DFT results

According to DFT-HSE06, the nitrogen–gallium complex (N_O–Ga_Zn) in wurtzite OZn (charge +1, spin 1/2, about Cs symmetry, nucleus: N with 1 Ga at 1.89 Å and 3 Zn at 1.99 to 2.15 Å, part of the defect and with the most spin) has a principal ¹⁴N hyperfine value (smallest in size) of -11.7 MHz, a principal ¹⁴N hyperfine value (middle in size) of -12.1 MHz, a principal ¹⁴N hyperfine value (largest in size) of 86.2 MHz and a core-polarization part of the isotropic ¹⁴N hyperfine coupling of -33.5 MHz.